According to CCSD(T)//ωB97X-D3(BJ), the gas-phase dissociative electron attachment e⁻ + AsH2(iPr) → AsH(iPr) + H⁻ (remark: not checked against measurements) has a thermochemical threshold energy at 0 K of 2.37 eV.
According to PBE0-D3(BJ)//ωB97X-D3(BJ), the Cl-loss channel forming ZrCl(OH)⁻ in DEA to gaseous ZrCl2(OH) (remark: not checked against measurements) has a thermochemical threshold energy at 0 K of 4.46 eV.
At the r²SCAN-D4//ωB97X-D3(BJ) level, the gas-phase dissociative ionization e⁻ + InH2(OEt) → InH(OEt)⁺ + H + 2 e⁻ (remark: not checked against measurements) shows a thermochemical threshold energy at 0 K of 9.66 eV.
At the r²SCAN-D4//ωB97X-D3(BJ) level, the I-loss channel forming SnF2⁻ in DEA to gaseous SnF2I (remark: not checked against measurements) shows a thermochemical threshold energy at 0 K of -0.41 eV.
According to ωB97M-V//ωB97X-D3(BJ), the gas-phase ion-pair formation e⁻ + Ru(allyl)Cl(CO)2 → Ru(allyl)Cl(CO)⁻ + CO⁺ + e⁻ (remark: not checked against measurements) has a thermochemical threshold energy at 0 K of 13.59 eV.
At the PBE0-D3(BJ)//ωB97X-D3(BJ) level, the gas-phase dissociative electron attachment e⁻ + MoOCl(NEtMe) → MoCl(NEtMe) + O⁻ (remark: not checked against measurements; a ground state's spin is unsure) shows a thermochemical threshold energy at 0 K of 4.96 eV.
At the CCSD(T)//ωB97X-D3(BJ) level, gas-phase OH⁺ formation via e⁻ + GeH2(OH)2 → GeH2(OH) + OH⁺ + 2e⁻ (remark: not checked against measurements) shows a thermochemical threshold energy at 0 K of 17.46 eV.
According to B2GP-PLYP-D3(BJ)//ωB97X-D3(BJ), the gas-phase electron–HNO3 collision process yielding the HONO⁺ fragment ion, a neutral O atom and 2 free electrons (parent molecule: nitric acid) (remark: this method's mean absolute error is over its lab check's limit) has a thermochemical threshold energy at 0 K of 13.88 eV.
According to r²SCAN-D4//ωB97X-D3(BJ), the gas-phase dissociative ionization e⁻ + W(NtBu)2(NMe2)2 → W(NtBu)(NMe2)2⁺ + NtBu + 2 e⁻ (remark: not checked against measurements) has a thermochemical threshold energy at 0 K of 10.86 eV.
According to CCSD(T)//ωB97X-D3(BJ), the reaction BH(NH2)2(g) + e⁻ → BH(NH2)⁻(g) + NH2(g) (remark: not checked against measurements) has a thermochemical threshold energy at 0 K of 5.55 eV.
At the B2GP-PLYP-D3(BJ)//ωB97X-D3(BJ) level, the gas-phase ion-pair formation e⁻ + CF3CH2OCF2CHF2 → CHF2CF2OCHCF3⁺ + H⁻ + e⁻ (parent molecule: 1,1,2,2-tetrafluoroethyl 2,2,2-trifluoroethyl ether) (remark: not checked against measurements) shows a thermochemical threshold energy at 0 K of 12.04 eV.
According to PBE0-D3(BJ)//ωB97X-D3(BJ), gas-phase NH3⁺ formation via e⁻ + TiF4(NH3) → TiF4 + NH3⁺ + 2e⁻ (remark: not checked against measurements) has a thermochemical threshold energy at 0 K of 10.75 eV.
According to ωB97M-V//ωB97X-D3(BJ), the gas-phase dissociative electron attachment e⁻ + RhCp(PF3) → Rh(PF3)⁻ + Cp (remark: not checked against measurements; a ground state's spin is unsure) has a thermochemical threshold energy at 0 K of 1.67 eV.
At the r²SCAN-D4//ωB97X-D3(BJ) level, the gas-phase dissociative ionization e⁻ + SiMe3(CF3) → SiMe2(CF3) + CH3⁺ + 2 e⁻ (remark: not checked against measurements) shows a thermochemical threshold energy at 0 K of 13.84 eV.
According to PBE0-D3(BJ)//ωB97X-D3(BJ), the appearance of H⁺ from gaseous SiH2ClBr under electron impact (co-products: SiHClBr + 2 e⁻) (remark: not checked against measurements) has a thermochemical threshold energy at 0 K of 17.27 eV.
According to B2GP-PLYP-D3(BJ)//ωB97X-D3(BJ), dissociative electron ionisation of an isolated LiF molecule (products: Li, F⁺, 2 e⁻) (remark: not checked against measurements) has a thermochemical threshold energy at 0 K of 23.19 eV.
At the CCSD(T)//ωB97X-D3(BJ) level, the gas-phase ion-pair formation e⁻ + GaH(OMe) → Ga(OMe)⁺ + H⁻ + e⁻ (remark: not checked against measurements) shows a thermochemical threshold energy at 0 K of 9.42 eV.
According to B2GP-PLYP-D3(BJ)//ωB97X-D3(BJ), the reaction MgI(OH)(g) + e⁻ → MgI⁺(g) + OH⁻(g) + e⁻ (remark: not checked against measurements) has a thermochemical threshold energy at 0 K of 10.24 eV.
According to PBE0-D3(BJ)//ωB97X-D3(BJ), the gas-phase dissociative ionization e⁻ + InHMe2 → InHMe + CH3⁺ + 2 e⁻ (remark: not checked against measurements) has a thermochemical threshold energy at 0 K of 12.61 eV.
According to B2GP-PLYP-D3(BJ)//ωB97X-D3(BJ), the gas-phase DEA reaction MgClBr + e⁻ → MgCl + Br⁻ (remark: not checked against measurements) has a thermochemical threshold energy at 0 K of 0.82 eV.
At the CCSD(T)//ωB97X-D3(BJ) level, the reaction C2F3I(g) + e⁻ → CFI⁻(g) + CF2(g) (parent molecule: trifluoroiodoethylene) (remark: not checked against measurements) shows a thermochemical threshold energy at 0 K of 2.11 eV.
According to B2GP-PLYP-D3(BJ)//ωB97X-D3(BJ), the gas-phase ion-pair formation e⁻ + SiMe2(NEt2) → SiMe2⁻ + NEt2⁺ (rearranged) + e⁻ (remark: not checked against measurements) has a thermochemical threshold energy at 0 K of 7.59 eV.
At the B2GP-PLYP-D3(BJ)//ωB97X-D3(BJ) level, the gas-phase dissociative ionization e⁻ + FeCl(CO)3 → Fe(CO)3⁺ + Cl + 2 e⁻ (remark: not checked against measurements; a ground state's spin is unsure) shows a thermochemical threshold energy at 0 K of 10.86 eV.
At the PBE0-D3(BJ)//ωB97X-D3(BJ) level, the gas-phase ion-pair formation e⁻ + AlMe(OAc) → AlMe⁺ + OAc⁻ + e⁻ (remark: not checked against measurements) shows a thermochemical threshold energy at 0 K of 8.77 eV.